Formula  Case  Method  Remark  Result
amorphous HfO2 on amorphous In3GaZn2O8  model's only Hf atom bonded to five O in the amorphous HfO2 in a stack  PBEsol on HSE06 geometries  atoms' shifts narrowly missed their lab check; one small model of the interface; the frozen core made Hf's shifts 21% too large in test molecules  initial-state XPS shift of the Hf 4f line relative to its mean position within the amorphous HfO2 -0.32 eV
amorphous HfO2 on monolayer WSe2  model's only Hf atom bonded to five O in the amorphous HfO2 in a stack  PBEsol on HSE06+D3(BJ) geometries  atoms' shifts narrowly missed their lab check; one small model of the interface; the frozen core made Hf's shifts 21% too large in test molecules  initial-state XPS shift of the Hf 4f line relative to its mean position within the amorphous HfO2 0.19 eV
amorphous HfO2/monolayer WS2 stack  model's only Hf atom bonded to eight O in the amorphous HfO2 in a stack  PBEsol on HSE06+D3(BJ) geometries  atoms' shifts narrowly missed their lab check; one small model of the interface; the frozen core made Hf's shifts 21% too large in test molecules  initial-state XPS shift of the Hf 4f line relative to its mean position within the amorphous HfO2 0.07 eV
MIM structure with a monoclinic HfO2(001) dielectric and TiN(111) electrodes  model's only Hf atom bonded to three O and two Ti in the monoclinic HfO2(001) in a stack  PBEsol on r2SCAN geometries  atoms' shifts narrowly missed their lab check; one small model of the interface; the shift's zero is unsure by a few tenths of an eV; the frozen core made Hf's shifts 21% too large in test molecules  initial-state Hf 4f binding-energy shift (relative to the mean line 3 to 5.5 Å from the metal in the monoclinic HfO2(001)) -0.52 eV
Ti3AlC(001)/m-HfO2(001)/Ti3AlC(001) stack  model's only Hf atom bonded to four O and one Al in the monoclinic HfO2(001) in a stack  PBEsol on r2SCAN geometries  atoms' shifts narrowly missed their lab check; one small model of the interface; the stack's own moments are left out; the shift's zero is unsure by a few tenths of an eV; the frozen core made Hf's shifts 21% too large in test molecules  initial-state Hf 4f binding-energy shift (relative to the mean line 3 to 5.5 Å from the metal in the monoclinic HfO2(001)) -0.25 eV
TaN(001)/m-HfO2(001)/TaN(001) stack  model's only Hf atom bonded to five O and one Ta in the monoclinic HfO2(001) in a stack  PBEsol on r2SCAN geometries  atoms' shifts narrowly missed their lab check; one small model of the interface; the stack has a lower, rebuilt form; the shift's zero is unsure by a few tenths of an eV; the frozen core made Hf's shifts 21% too large in test molecules  initial-state Hf 4f binding-energy shift (relative to the mean line 3 to 5.5 Å from the metal in the monoclinic HfO2(001)) 0.41 eV
orthorhombic Hf0.5Zr0.5O2 between W(001) electrodes  model's only Hf atom bonded to four O and two W in the orthorhombic Hf0.5Zr0.5O2 in a stack  PBEsol on r2SCAN geometries  atoms' shifts narrowly missed their lab check; one small model of the interface; the shift's zero is unsure by a few tenths of an eV; the frozen core made Hf's shifts 21% too large in test molecules  initial-state Hf 4f binding-energy shift (relative to the mean line 3 to 5.5 Å from the metal in the orthorhombic Hf0.5Zr0.5O2) -0.49 eV